the reaction Ir(MeCp)(cod)* → Ir(cyclo[CCH2CH2CHCHCH2CH2CH])(MeCp)* + H* on Ir(111) precovered with 5.6 CO per nm² (1.61 nm² cell, cod: 1,5-cyclooctadiene) was studied in harmonic transition-state theory on r2SCAN+rVV10//rev-vdW-DF2 (remark: the same calculation in rev-vdW-DF2 missed its lab check on clean surfaces' barriers; may be too fast, as any rise to the separated fragments isn't counted), where its base-10 logarithm of the forward reaction rate constant in s⁻¹ at 200 °C equals 9.8, its base-10 logarithm of the forward reaction rate constant in s⁻¹ at 300 °C equals 10.4 and its base-10 logarithm of the forward reaction rate constant in s⁻¹ at 400 °C equals 10.8.

Within harmonic transition-state theory on r2SCAN+rVV10//rev-vdW-DF2, the reaction MoOF4* → MoOF3* + F* on Mo(321) (remark: the same calculation in rev-vdW-DF2 missed its lab check on barriers; it probably has a faster way to split; no saddle, as the path falls straight to the products; further bonds break past the saddle) is found to have a base-10 logarithm of the forward reaction rate constant in s⁻¹ at 200 °C of 13.0, a base-10 logarithm of the forward reaction rate constant in s⁻¹ at 300 °C of 13.1, a base-10 logarithm of the forward reaction rate constant in s⁻¹ at 400 °C of 13.1, a log10 of the reverse rate coefficient in s⁻¹ per surface site at 300 °C, for unit coverages of the reacting species of -1.2 and a reactive sticking coefficient at 300 °C (log10) of 0.0.

Within harmonic transition-state theory on r2SCAN+rVV10//rev-vdW-DF2, dissociation of adsorbed H2 into 2 adsorbed H atoms on Rh(211) at an O precoverage of 7.5 nm⁻² (1.07 nm² surface supercell) (remark: the same calculation in rev-vdW-DF2 missed its lab check on clean surfaces' barriers; the slab's lower magnetic state isn't used) is found to have a base-10 logarithm of the forward reaction rate constant in s⁻¹ at 200 °C of 13.0, a base-10 logarithm of the forward reaction rate constant in s⁻¹ at 300 °C of 13.1, a base-10 logarithm of the forward reaction rate constant in s⁻¹ at 400 °C of 13.1 and a log10 of the reverse rate coefficient in s⁻¹ per surface site at 300 °C, for unit coverages of the reacting species of 9.9.

Within harmonic transition-state theory on rev-vdW-DF2, the step RuF5* + Al* → RuF4* + AlF* on Ru(0001) with a preadsorbed Al coverage of 13.8 nm⁻² (1.02 nm² surface supercell) (remark: this method missed its lab check on clean surfaces' barriers; an adsorbed state may be short-lived; it may split as it lands; the surface itself rearranges; the barrier may be too high, as the path starts above the reactants' lowest state; may be too fast, as any rise to the separated fragments isn't counted; further bonds break past the saddle) is found to have a log10 of the forward rate coefficient in s⁻¹ per surface site at 200 °C, for unit coverages of the reactants of -0.5, a log10 of the forward rate coefficient in s⁻¹ per surface site at 300 °C, for unit coverages of the reactants of 1.9 and a log10 of the forward rate coefficient in s⁻¹ per surface site at 400 °C, for unit coverages of the reactants of 3.6.

Within harmonic transition-state theory on optB88-vdW//rev-vdW-DF2, the RuCl2(CO)3* → RuCl(CO)3* + Cl* elementary reaction on Al-terminated RuAl ((100) facet) with an Cl precoverage of 3.7 per nm² (1.07 nm² surface supercell) (remark: the same calculation in rev-vdW-DF2 missed its lab check on clean surfaces' barriers; the barrier may be too high, as the path starts above the reactants' lowest state; the search may have missed a lower arrangement of the layer; may be too fast, as any rise to the separated fragments isn't counted) is found to have a base-10 logarithm of the forward reaction rate constant in s⁻¹ at 200 °C of 3.0, a base-10 logarithm of the forward reaction rate constant in s⁻¹ at 300 °C of 4.7, a base-10 logarithm of the forward reaction rate constant in s⁻¹ at 400 °C of 5.9 and a log10 of the reactive sticking probability at 300 °C, assuming no blocking by the layer of 0.0.